{"compound": "Zr₂ScAg", "space_group": "Pmm2", "method": "OFR2", "calculated band gap Eg [eV]": 0.0}
{"compound": "NbRbSe₃", "space_group": "Cmc2₁", "system": "+2% biaxial strain in (001), no Poisson relaxation", "method": "r²SCAN", "calculated band gap Eg [eV]": 0.2}